STe<sub>2</sub>Zn<sub>3</sub> in F222; Stillinger-Weber (force field); atomic volume: 25.5 Å^3/atom
TiMo2Si6 in C222; PBE; lattice constant a: 4.703 Å; b-axis lattice constant: 8.096 Å; c-axis length: 6.492 Å
B<sub>4</sub>N<sub>3</sub>P in Cm; MACE-MPA-0 (machine-learned potential); modulus of rigidity (Hill average): 134.6 GPa; Hill-averaged Young's modulus: 340.7 GPa; highest Γ-point phonon frequency of the simulation cell: 847.2 1/cm; enthalpy of mixing ΔH<sub>mix</sub> from the P63mc end members BN and BP: 509.2 meV/atom; isotropic Poisson ratio (VRH): 0.265; empirical-model Hv: 20.33 GPa
GaNiRuTi in P4mm, (110) slab, 8.7 Å film; PBEsol; electronic density of states near the Fermi level (within about 0.2 eV): 0.499 states/eV per atom
HfN<sub>4</sub>Zr<sub>3</sub> in Pm-3m; PET-OMAD-S (machine-learned potential); formation enthalpy: -1.97 eV per atom
InGa3Te2S2 in P3m1, neutral H interstitial, 32-atom cell, from the pure elements; LDA (remark: doubtful: it includes the strain energy of another functional's geometry); formation energy E<sub>f</sub>: 0.78 eV
Co2Cu in P-3m1, (10-10) surface, 10.7 Å film; PBEsol; electronic density of states near the Fermi level (within about 0.2 eV): 0.892 states/eV per atom; spin polarisation near the Fermi level: -62.45 %; largest atomic spin magnetic moment: 1.799 Bohr magnetons
L12 Ag<sub>3</sub>Au, (111) slab, 9.4 Å film; PET-MAD-S 1.6 (machine-learned potential); E<sub>surf</sub>: 0.93 J/m²
AgCoSb<sub>2</sub> in P-3m1, (10-10) slab, 3.5 Å film; SevenNet-0 (machine-learned potential); E<sub>surf</sub>: 0.63 J/m²
low cristobalite (O<sub>2</sub>Si), (001) slab, 5.3 Å film; PBEsol; valence band maximum below the vacuum level: 7.61 eV; vs measured: O2Si (amorphous): ionisation energy 9.4 eV
CaPbTe<sub>2</sub> in P4/mmm, neutral H interstitial defect, 32-atom cell, from the pure elements; TPSS (remark: doubtful: it includes the strain energy of another functional's geometry); formation energy E<sub>f</sub>: 1.56 eV
GeSi in P2/m; PBE; lattice constant a: 6.874 Å; b-axis lattice constant: 3.971 Å; c-axis length: 9.712 Å
Al<sub>2</sub>AsGa<sub>4</sub>P<sub>5</sub> in P1; MACE-MPA-0 (machine-learned potential); atomic volume: 21.4 Å^3/atom
InB2Al3P6 in Cm; PBEsol; average distance d<sub>avg</sub> from B to the 4 nearest atoms: 2.051 Å
CoFe<sub>14</sub>Pd in Pm-3m; PET-OMat-S (machine-learned potential); formation enthalpy: 0.01 eV per atom
AsNbO<sub>10</sub>Sb<sub>2</sub> in Amm2; PBE; average electron effective mass: 0.48 m0
ZrTiV2Si8 in C222; PET-OMAD-S (machine-learned potential); atomic volume: 13.8 Å^3/atom
CdMg<sub>2</sub>Te<sub>4</sub>Zn in Cm, neutral Te vacancy (next to 3 Mg and 1 Zn), 32-atom cell, from the pure elements; PET-OMat-S (machine-learned potential); formation energy E<sub>f</sub>: 3.34 eV
cubic BaSrNiWO6 in F-43m, cesium-for-barium substitution (Cs_Ba), 1 of 4 replaced; PBEsol (remark: doubtful); net spin magnetization integrated over the cell: 7.042 Bohr magnetons; largest atomic spin magnetic moment: 1.411 Bohr magnetons
Pt<sub>2</sub>Te<sub>3</sub> in C2/m, neutral Pt self-interstitial, 30-atom cell; PBE+D3(BJ); maximum host-atom displacement: 0.228 Å
CoFeSi<sub>4</sub> in R-3m, (11-20) slab, 5.6 Å film; PBE (remark: doubtful); electronic density of states near the Fermi level (within about 0.2 eV): 0.542 states/eV per atom
LaAuAl3 in I4mm; rSCAN; electronic density of states near the Fermi level (within about 0.4 eV): 0.265 states/eV per atom
O<sub>8</sub>ScTa<sub>2</sub>Y in P2, neutral Y antisite on the Ta site (site 2 of 2), 24-atom cell; HSE06; theoretical widest band gap in the vicinity of the Fermi level: 4.354 eV; theoretical E<sub>gap</sub> (HOMO-LUMO): 0.744 eV; net spin magnetization integrated over the cell: 2 Bohr magnetons; largest atomic spin magnetic moment: 0.612 Bohr magnetons
InGa2P3 in Imm2, (010) surface, 17.7 Å film; PBE; valence band maximum below the vacuum level: 5.11 eV
ClCu<sub>2</sub>I in P-4m2; PBEsol; highest Γ-point phonon frequency of the simulation cell: 212.4 1/cm
Pt<sub>3</sub>Se<sub>4</sub>Te<sub>2</sub> in C2/m; PBEsol (remark: doubtful: it relaxed to a cell whose proportions differ from the given one's by over 8%); formation enthalpy: -0.36 eV per atom
CuLi<sub>5</sub>O<sub>2</sub>S in P4/mmm, neutral Li antisite on the Cu site, 36-atom cell, from the pure elements; PBE; formation energy E<sub>f</sub>: -1.54 eV
As<sub>4</sub>Mo<sub>5</sub> in I4/m, (110) slab, 20.5 Å film; PET-OMat-S (machine-learned potential); E<sub>surf</sub>: 0.84 J/m²
GeO<sub>4</sub>Si in Cmmm, (010) slab, 9.2 Å film; PBE; valence band maximum below the vacuum level: 7.80 eV
CN<sub>6</sub>Ti<sub>7</sub> in R-3m; r2SCAN; electronic density of states near the Fermi level (within about 0.4 eV): 0.382 states/eV per atom
CSi3 in P3m1, (11-20) surface, 10.1 Å film; LDA (remark: doubtful: it includes the strain energy of another functional's geometry); E<sub>surf</sub>: 0.73 J/m²
SeTe<sub>5</sub> in C2, (100) slab, 5.8 Å film; HSE06@PBE; valence band maximum below the vacuum level: 5.72 eV